Computed values

Q: What does r2SCAN meta-GGA give for Bi2SiO5 (bismuth metasilicate) (space group #15)?
A: The electronic dielectric constant is 4.58, the vibrational part of the static dielectric constant is 31.6, the refractive index is 2.14, the optical anisotropy Δn is 0.099, the electronic zero-frequency reflectivity R(0) is 0.132 and the high-frequency polarizability α∞ is 15.3 Å³ per formula unit.